With B2GP-PLYP-D3(BJ)//ωB97X-D3(BJ), we obtain for the gas-phase dissociative electron attachment e⁻ + GaH3(NMe3) → GaH3⁻ + NMe3 (remark: not checked against measurements) a minimum energy thermochemically required for the reaction at 0 K of 0.92 eV.
Calculations on Cl⁺ fragment ion production via e⁻ + MoCl(CO)₂ → Mo(CO)₂ + Cl⁺ + 2e⁻ in the gas phase with PBE0-D3(BJ)//ωB97X-D3(BJ) (remark: not checked against measurements; a ground state's spin is unsure) yield a minimum energy thermochemically required for the reaction at 0 K of 17.28 eV.
With ωB97M-V//ωB97X-D3(BJ), we obtain for ion-pair dissociation of gaseous Ni(CO) into Ni⁻ and CO⁺ by electron impact (remark: not checked against measurements; unsure, as CCSD(T) disagrees; the double hybrid and the other functionals disagree) a minimum energy thermochemically required for the reaction at 0 K of 14.44 eV.
With B2GP-PLYP-D3(BJ)//ωB97X-D3(BJ), we obtain for the gas-phase dissociative ionization e⁻ + c-C4H8 → C4H7⁺ (SMILES [CH]1CCC1) + H + 2 e⁻ (parent molecule: cyclobutane) (remark: this method's mean absolute error is over its lab check's limit) a minimum energy thermochemically required for the reaction at 0 K of 11.01 eV.